According to HSE, an N dangling bond (backed by two Si and one Ga) with added H near the interface of Si3N4 on the polar faces of GaN (1.1 Å into the amorphous Si3N4 from interface 1, the Ga face, (0001), of GaN against Si3N4) (remark: one site in one model; a lower structure may be missing; not checked against measurements) has a binding energy (positive if bound) relative to interstitial H 1.8 Å into the amorphous Si3N4 (Fermi level at mid-gap of GaN) of 0.01 eV and a binding energy (positive if bound) relative to interstitial H 1.8 Å into the amorphous Si3N4 (Fermi level at the CBM of GaN) of 0.01 eV.